{"compound": "SrTe2F11", "space_group": "Ibam, No. 72", "method": "HSE", "computed band gap Eg [eV]": 1.4}
{"compound": "Zr2Co3", "space_group": "Immm, No. 71", "method": "r²SCAN", "mean atoms-in-molecules (AIM) charge on Zr [e]": 1.43, "mean atoms-in-molecules (AIM) charge on Co [e]": -0.95}